Simulation summary

Ta_Mo point defect in suspended monolayer 2H-MoTe2 by rev-vdW-DF2 (remark: a lower bound, as the guest's own compounds aren't counted; not checked against measurements) => E_f (q = 0, Mo-rich, μ_Ta = μ(bcc Ta)) -0.07 eV, E_f (q = 0, Te-rich, μ_Ta = μ(bcc Ta)) -0.60 eV
In-Ga-Zn oxide (amorphous, 2:2:1 metal atomic ratio), In atom (bonded to 6 O at 2.07 to 2.62 Å), defect-free, quenched sample 4 by HSE06 on r2SCAN geometries (remark: such values missed their lab check, which had only other elements; a learned potential made the glass) => C_Q(¹¹⁵In) 215 MHz
aqueous-phase ligand exchange [Pd(H2O)4]²⁺ + C2H2N3⁻ → [Pd(C2H3N3)(OH)(H2O)2]⁺ + H2O, ligand, in any protonation state: 1,2,4-triazole by r2SCAN-D4/SMD//B3LYP-D4 with 12 explicit outer waters (remark: the same calculation in ωB97M-V/SMD missed its lab check; the method's mean absolute error on like measurements is 1.9 log units; a structure keeps a stray imaginary mode) => lg K for complex formation at 25 °C 14.8
amorphous InGaZnO4, O atom (bonded to 2 In, 1 Ga and 1 Zn; 3.03 Å from the defect) at an O vacancy holding two H (charge 0; as two H on metals; the missing O was bonded to 1 In and 2 Ga; nearest metals Ga at 2.0 Å, Ga at 2.0 Å, In at 2.4 Å, Zn at 2.9 Å and Zn at 3.0 Å) by LAK on r2SCAN geometries (remark: such values missed their lab check; a learned potential made the glass) => C_Q(¹⁷O) 4.34 MHz
ZrNiSb (zirconium nickel antimonide) (Pnma, orthorhombic), r2SCAN structure, axes b < a < c by HSE06 + Boltzmann transport with a constant mean free path (remark: the same calculation in r2SCAN missed its lab check) => nH(295 K) from the magnitude of the mean Hall coefficient 1.65 ×10²² cm⁻³, μH(295 K) per nm of mean free path 1.69 cm2/V·s
amorphous WO3 with 4.1 OH per nm² (a model of tungsten's native oxide), reaction O-H* + MoCl5 → O-MoCl4* + HCl at a full inhibitor layer of (dimethylamino)trimethylsilane (bound by SiMe3(NMe2) + H* → SiC3H9* + C2H7N; 2.7 per nm²), 1.46 nm² cell by rev-vdW-DF2//r2SCAN+rVV10 (remark: not checked against measurements; a product has no bond to the surface, and might desorb; a surface atom is drawn up, over an unknown barrier; may be too low, as electrons probably enter the slab's coarsely sampled conduction band; one patch of a glass that a learned potential made) => reaction energy from the separated reactants to the separated products -0.23 eV
amorphous In2O3, O atom (bonded to 4 In; 2.53 Å from the defect) at interstitial H (charge -1; as a hydroxyl; nearest metals In at 2.6 Å, In at 2.7 Å, In at 2.7 Å, In at 3.2 Å and In at 3.2 Å) by HSE06 on r2SCAN geometries (remark: such values missed their lab check; a learned potential made the glass; it may ionize in a larger cell; metals trap two of the electrons, and in HSE06 such forms are almost never as stable as charge +1; includes a lasting rearrangement of the glass) => C_Q(¹⁷O) 3.08 MHz
La-Pd compound LaPd5 (P6/mmm, hexagonal), r2SCAN structure by r2SCAN with spin–orbit coupling + Boltzmann transport with a constant mean free path (remark: the same calculation in r2SCAN missed its lab check) => low-field Hall coefficient R0 for H ∥ a at T = 295 K 2.25 ×10⁻¹⁰ m³/C, 295 K low-field ordinary Hall coefficient (B along c, electrons negative, holes positive) 3.33 ×10⁻¹⁰ m³/C, 295 K ordinary Hall coeff. (low field, avg. over directions, − for electrons, + for holes) 2.61 ×10⁻¹⁰ m³/C
zinc-blende BP (F-43m, cubic), yttrium on the boron site (Y_B) by DFT-HSE06 => no-phonon line energy for electron trapping by the defect in charge state +1 1.12 eV, lattice relaxation energy for electron capture by the +1 charge state 0.14 eV, average vibrational quantum for electron capture by a centre of charge +1 52 meV, lower-bound Huang-Rhys factor for capture of an electron by the defect with charge +1 2.7, classical ΔEb for nonradiative electron capture at charge +1 1.68 eV, emission peak energy for radiative electron capture in charge state +1 0.98 eV
fourth transition state in the aqueous cleavage of the Si-N bond of Si(OH)3-NH2 (a cluster model of silicon nitride) by OH⁻ with N(CH3)4⁺, 3 further explicit waters, etchant at 1 mol/L, its parts already together, associative path; at this point: Si-N breaks by ωB97M-V/SMD//B3LYP-D4 => Si-N Wiberg bond order (bond to the leaving group) 0.20, IAO net charge q(Si) of the central atom 1.84 e, IAO charge on the leaving N -0.80 e
Cu2O(100) with 5.6 bridging OH per nm² (a model of copper's native oxide), tricarbonyl(trimethylenemethane)ruthenium adsorbed on a full inhibitor layer of ethanol (bound by EtOH + OH* → C2H5O* + H2O; 5.6 per nm²), less one molecule per cell,, 1.43 nm² cell, gas at 10 Pa by transition-state theory on r2SCAN+rVV10 (remark: not checked against measurements; with estimated vibrations) => base-10 logarithm of the equilibrium fractional coverage of the intact adsorbate at 250 °C, without reactions -8.3
Cu (Fm-3m, cubic), cleavage on the (310) plane by DFT-r2SCAN (remark: this method missed its lab check; leaves out plastic flow and lattice trapping) => lowest mode-I Griffith critical stress intensity KG among all crack-front directions 0.77 MPa m^0.5, Griffith fracture toughness K_Ic (max. over crack front orientations) 0.82 MPa m^0.5
polar Pca2₁ Hf0.5Zr0.5O2 containing Cd on 3.12% of cation sites together with compensating O-site vacancies on 1.56% of O sites, stress-free, one quasi-random Zr16Hf15CdO63 cell, uniform polarization reversal with the polar and spacer layers swapping roles by DFT-r2SCAN (remark: not checked against measurements; another path to the same state is lower) => polarisation switching barrier 77.6 meV per formula unit
gas-phase reaction Si(CH3)3(OCH3) + HOSiH2OSiH2OH → Si(CH3)3(OSiH2OSiH2OH) + CH3OH, path: proton relay through the neighboring OH; second reactant: a molecular model of a pair of neighbouring silanols; surface modeled: silica by ωB97M-V//ωB97X-D3(BJ) => Eckart transmission coefficient for the highest-energy transition state at 100 °C 1, Eckart transmission coefficient for the highest-energy transition state at 200 °C 1, Eckart transmission coefficient for the highest-energy transition state at 300 °C 1, Eckart transmission coefficient for the highest-energy transition state at 400 °C 1
Mg-doped wurtzite Al0.75Sc0.25N with 6.25% cation substitution and compensating N vacancies on 2.08% of N sites, stress-free, one quasi-random Al33Sc12Mg3N47 cell, single domain by r2SCAN+rVV10 (remark: not checked against measurements) => stiffness matrix element C11 301 GPa, stiffness matrix element C12 143 GPa, stiffness matrix element C13 121 GPa, stiffness matrix element C33 219 GPa, stiffness matrix element C44 98 GPa
O vacancy whose neighbors include 2 N in place of 2 O, near the interface of a-HfO2 on a-In2O3, 5.4 Å into the amorphous HfO2 from interface 1 by DFT-HSE06 (remark: one site in one model; shallow levels aren't counted; the defect moves or rebonds away from this site; includes a wider rearrangement of the stack) => thermodynamically stable charge state for all Fermi levels in the gap of amorphous In2O3 4 e
monoclinic HfO2 (P2_1/c, monoclinic), silver on the hafnium site (Ag_Hf), net spin 1 μB at charge +2 and 0 μB at charge +1, in a metastable form at charge +1 by DFT-HSE06 => mass-weighted atomic displacement between the relaxed +2 and +1 charge states 2.97 amu^½ Å, max. atomic displacement, +2/+1 0.13 Å
ZnO (P63mc) with Sn on 6.25% of the Zn sites (2.6×10²¹ cm⁻³), periodic array of neutral dopants, at the undoped r2SCAN lattice, no spin-orbit coupling by TASK on r2SCAN geometries (remark: not checked against measurements) => doping-induced valence band edge shift (aligned at the host cores) 0.082 eV, Bloch character retained by the valence band edge 75 %, percentage contribution of tin to the valence band maximum (VBM) 0.0 %
amorphous SiO2 bearing 4.1 OH groups per square nanometer, N atom (in a molecule with no bond to the surface; bonded to 2 C; accepting an H bond from O) of intact adsorbed imidazole, coverage 0.69 per nm² by r2SCAN+rVV10 (remark: one small patch, and a learned potential made the glass; the surface is metastable, as it has a lower form) => minimum N–C bond length 1.32 Å, d_max(N–C) 1.38 Å, H···A distance as acceptor A in O–H···A 1.60 Å, z − z(top heavy atom of the adsorbate-free surface) -0.4 Å
gaseous SO2I2⁻, doublet, anion of: diiododioxosulfur by ωB97X-D3(BJ) => Hirshfeld charge q(S) 0.35 e, Hirshfeld (stockholder) charge of each O atom -0.33 e, Hirshfeld (stockholder) charge of each I atom -0.34 e, Hirshfeld spin population on the S atom 0.15, Hirshfeld spin population on each O atom 0.01, Hirshfeld spin population on each I atom 0.42
the reaction Ru(CH2CHCHCH2)(PhEt)(g) + 16 CH3CH(CH3)OH(g) → Ru(s) + 16 CH3C(CH3)O(g) + 12 CH4(g), PhEt: ethylbenzene by RPBE//rev-vdW-DF2 (remark: this method missed its lab check, putting depositions too far uphill) => ZPE-uncorrected reaction energy (electronic energies only) -5.20 eV, Gibbs free energy change at 200 °C for gaseous reactants and products each at 1 bar -15.80 eV, Gibbs free energy change at 300 °C for gaseous reactants and products each at 1 bar -17.67 eV, Gibbs free energy change at 400 °C for gaseous reactants and products each at 1 bar -19.53 eV
gas-phase DEA reaction MoH2Cl3 + e⁻ → MoHCl3 + H⁻ by CCSD(T)//ωB97X-D3(BJ) (remark: not checked against measurements) => thermochemical threshold at 0 K 1.20 eV
hydroxylated α-Al2O3(0001), with 15.3 bridging OH per nm², F atom (bonded to Ga; accepting an H bond from O; one of 3 alike) of intact adsorbed GaF3, coverage 0.73 per nm² by r2SCAN ΔSCF on r2SCAN+rVV10 geometries (remark: its lab check passed, but had no case like this) => F 1s BE (vs. E_vac of the adsorbate-free surface, one-point calibration to experiment) 689.65 eV
cubic diamond (C), nitrogen at an interstitial site (N_i), charge +1, C2 but nearly C2v symmetry by PBEsol at r2SCAN's lattice => length of the shortest N–C bond at the defect center 1.262 Å
gaseous GaMe3(NH3)⁺, doublet, cation of: amminetrimethylgallium by ωB97X-D3(BJ) => shortest distance from the central gallium atom to a ligand carbon atom 1.942 Å, longest Ga–C distance from the central atom to a ligand 2.403 Å, distance between the gallium and nitrogen atoms 2.109 Å, smallest angle between two Ga–C bonds at the same Ga atom 98 deg, widest C–Ga–C angle 143 deg, smallest C–Ga–N bond angle 97 deg
reaction Ti(N(CH3)2)(NH3)* → Ti(N(CH3)2)* + NH3* on N/Ti-terminated TiN(100) by rev-vdW-DF2 (remark: this method puts whole depositions too far uphill) => reaction energy relative to isolated adsorbed species, without coadsorbate interactions 0.40 eV
W (110), bare, reaction Mo(C6H6)2 → Mo(C6H6)* + C6H6*, 1.13 nm² cell, gas at 10 Pa by transition-state theory on rev-vdW-DF2//r2SCAN+rVV10 (remark: this method missed its lab check on sticking probabilities; a higher saddle may lie on the way; crowded by its periodic images; the adsorbed molecule has a nearly broken bond; with estimated vibrations) => log10 k_fwd (k_fwd in s⁻¹, adsorbed reactant) at 250 °C 0.1
gas-phase reaction InBr3(PMe3) → InBr3 + PMe3 by a collision-limit estimate on PBE0-D3(BJ) (remark: not checked against measurements) => upper limit of log10 k∞ (k∞ in s⁻¹) at 200 °C 2.1, upper limit of log10 k∞ (k∞ in s⁻¹) at 300 °C 4.9, upper limit of log10 k∞ (k∞ in s⁻¹) at 400 °C 6.9
AlH2(dmap) adsorbed on Al-terminated θ-CuAl2(001), dmap: 1-dimethylamino-2-propoxide by detailed balance with unit sticking on RPBE//rev-vdW-DF2 (remark: the same calculation in rev-vdW-DF2 missed its lab check on binding energies) => log10(kd/s⁻¹) for desorption at 200 °C 7.3, log10(kd/s⁻¹) for desorption at 300 °C 9.3, log10(kd/s⁻¹) for desorption at 400 °C 10.7
the Σ41 (540)[001] symmetric tilt grain boundary in fcc Au by DFT-r2SCAN (remark: this method missed its lab check; may depend on the cell's size; sensitive to the k-points) => grain boundary energy 0.249 J m-2, BFV (boundary free volume per unit area) 0.18 Å
formation of NH* and OH* from NH2* and O* on the Si-terminated (011) facet of IrSi (unit cell with b < a < c) by harmonic transition-state theory on optB88-vdW//rev-vdW-DF2 (remark: the same calculation in rev-vdW-DF2 missed its lab check on barriers) => base-10 logarithm of the per-site reverse rate constant in s⁻¹ at 300 °C and unit coverages 12.9
antipolar Pbca ZrO2 (211) slab in vacuum (5 cation layers), indexed on a 10.1 × 5.3 × 5.1 Å cell, with 4 H2O taken up on each face per 91 Å² cell by r2SCAN+rVV10 (remark: not checked against measurements) => total energy referenced to the bulk monoclinic (P21/c) crystal and isolated H2O molecules at T = 0 K 142.9 meV per cation, E_rel of the parent crystal (reference: bulk monoclinic P21/c) 21.0 meV per cation